{"compound": "AlCa2F8", "system": "film with its surfaces parallel to the (100) planes, film thickness ~13 Å, plane indexed on the ordered lattice", "method": "HSE06", "calculated band gap [eV]": 0.00}
{"compound": "Zr5Pb3Te", "space_group": "P63/mcm", "method": "r²SCAN+SOC", "near-Fermi-level density of states (DOS, window half-width ≈ 0.4 eV) [states/eV per atom]": 0.472}
{"compound": "MoV2B4 (1 0 0) surface", "space_group": "#71", "system": "film thickness 4.5 Å", "method": "HSE12s", "remark": "doubtful: it includes the strain energy of another functional's geometry", "surface energy [J m-2]": 3.78}
{"compound": "La3Si2C2 (1 0 0) surface", "space_group": "#139", "system": "film thickness 5.7 Å", "method": "r²SCAN+SOC", "work function [eV]": 3.24}
{"compound": "In3N2P", "space_group": "#36", "system": "magnesium-for-indium substitution (site 3 of 3), substituted fraction x = 1/12", "method": "r²SCAN+D3(BJ)-ATM", "ΔE_sub [eV]": -0.60}
{"compound": "BiCs3Te3", "space_group": "#160", "method": "r2SCAN", "directional harmonic mean hole mass ⟨1/m_h*⟩⁻¹ [m_e]": 1.380}
{"compound": "NiHfSc", "space_group": "#62", "method": "PBEsol", "cell volume per atom [Å3/atom]": 18.0}
{"compound": "SiO2 (silicon dioxide)", "space_group": "#122", "system": "gold-for-silicon substitution, substituted fraction x = 1/16", "method": "HSE06", "remark": "doubtful: it includes the strain energy of another functional's geometry", "ΔE_sub [eV]": 13.26}
{"compound": "CaNbIr2Al", "space_group": "I-4m2", "system": "(100) surface, 8.3 Å film", "method": "LDA", "work function [eV]": 4.04}
{"compound": "ordered Mg0.5Hg0.5S", "space_group": "#26", "method": "HSE06", "lattice parameter along the a axis [Å]": 4.117, "length of lattice vector b [Å]": 7.060, "unit cell dimension c [Å]": 6.680, "crystal density [g/cm3]": 4.943, "mean distance to the closest neighbouring atom [Å]": 2.479, "min. internuclear distance [Å]": 2.450}
{"compound": "Ni3V2 (1 0 0) surface", "space_group": "#63", "system": "film thickness 6.3 Å", "method": "r2SCAN", "work function [eV]": 4.48}
{"compound": "MgZnBiSbN4", "space_group": "Pc", "method": "HSE06", "crystal density [g/cm3]": 6.699, "mean distance to the closest neighbouring atom [Å]": 2.043, "lattice parameter along the a axis [Å]": 5.461, "length of lattice vector b [Å]": 5.764, "unit cell dimension c [Å]": 9.274, "lattice angle β of the conventional cell [deg]": 126.0}
{"compound": "ordered Si0.5Ge0.1Sn0.4", "space_group": "#44", "system": "neutral tin-on-silicon antisite (site 5 of 5), 30 atoms per supercell", "method": "HISS", "calculated maximum gap around the Fermi energy [eV]": 0.835, "calculated E_gap (HOMO-LUMO) [eV]": 0.835}
{"compound": "ZrPbSc2O6", "space_group": "#146", "system": "neutral vacancy on the oxygen sublattice (site 1 of 2), 30 atoms per supercell", "method": "PBEsol", "calculated maximum gap around the Fermi energy [eV]": 1.540, "calculated E_gap (HOMO-LUMO) [eV]": 0.973}
{"compound": "SbS2", "space_group": "#12", "method": "r²SCAN+D4", "calculated minimum direct energy gap [eV]": 1.046}
{"compound": "BaMgAu2Zn", "space_group": "C2", "method": "r2SCAN", "Zn–neighbour distance averaged over the 4 closest atoms [Å]": 2.681}
{"compound": "Zn2Cu4SiGeSe8", "space_group": "#38", "method": "PET-OMAD-S+D3(BJ) (machine-learned potential)", "incompressibility [GPa]": 76}
{"compound": "GaPt2Ti2Sb", "space_group": "#122", "method": "PBEsol", "incompressibility [GPa]": 153}
{"compound": "B19 AuTi martensite", "method": "PBEsol", "net magnetization [Bohr magnetons per atom]": 0.25}
{"compound": "ordered ZrSe0.5Te1.5", "system": "2D sheet", "method": "HSE12", "electron affinity [eV]": 4.86}
{"compound": "InZrSb2", "space_group": "#38", "method": "r2SCAN", "cell volume per atom [Å3/atom]": 25.1}
{"compound": "Rb2Ni3S4", "space_group": "Fmmm", "system": "neutral S-on-Ni antisite (site 2 of 2), 36-atom cell", "method": "HSE06", "mean outward displacement of first-shell atoms from the defect site [Å]": 0.205, "largest displacement of a host atom [Å]": 0.237}
{"compound": "Al2CuSe4 (1 0 1) surface", "space_group": "#121", "system": "film thickness 19.1 Å", "method": "optB86b-vdW", "near-Fermi-level density of states (DOS, window half-width ≈ 0.2 eV) [states/eV per atom]": 0.686}
{"compound": "ZnBeS2 (0 1 0) surface", "space_group": "#8", "system": "film thickness 9.0 Å", "method": "r2SCAN", "ionization potential (IP) [eV]": 6.52}
{"compound": "Ta3PdPt2", "space_group": "P4/mmm", "method": "r2SCAN", "C33 [GPa]": 417.3, "C44 [GPa]": 146.2, "Poisson's ratio (Voigt–Reuss–Hill average)": 0.305, "polycrystalline longitudinal sound velocity [km s⁻¹]": 4.731, "polycrystalline transverse sound velocity [km s⁻¹]": 2.506, "θ_D^el [K]": 330.2}
{"compound": "Au3Co2Hf3 (10-10) surface", "space_group": "#189", "system": "film thickness 18.0 Å", "method": "HSE12s", "near-Fermi-level density of states (DOS, window half-width ≈ 0.2 eV) [states/eV per atom]": 0.392}
{"compound": "La2Pd2Au3", "space_group": "C2/m", "system": "(001) surface, 13.4 Å film", "method": "LDA", "remark": "doubtful: it includes the strain energy of another functional's geometry", "surface energy [J m-2]": 1.41}
{"compound": "MgC2", "space_group": "P42/mnm", "system": "Se substituting for C, 1 in 32", "method": "GW (G0W0@r²SCAN)", "remark": "doubtful", "calculated maximum gap around the Fermi energy [eV]": 1.784}
{"compound": "Al7Ga6Sr2Si", "space_group": "#71", "system": "dopants on nearby sites", "method": "r²SCAN+SOC", "near-Fermi-level density of states (DOS, window half-width ≈ 0.4 eV) [states/eV per atom]": 0.271}
{"compound": "InLiFr2Cl6", "space_group": "#225", "system": "neutral vacancy on the lithium sublattice, 40 atoms per supercell", "method": "r²SCAN+D4", "largest atomic spin magnetic moment [μ_B]": 0.053}
{"compound": "RhZn7", "space_group": "Fm-3m", "system": "neutral Zn-on-Rh antisite, 32-atom cell", "method": "r2SCAN", "near-Fermi-level density of states (DOS, window half-width ≈ 0.4 eV) [states/eV per atom]": 0.256}
{"compound": "Ni2Nb (0 0 1) surface", "space_group": "#139", "system": "film thickness 7.8 Å", "method": "r²SCAN+rVV10", "near-Fermi-level density of states (DOS, window half-width ≈ 0.2 eV) [states/eV per atom]": 0.966}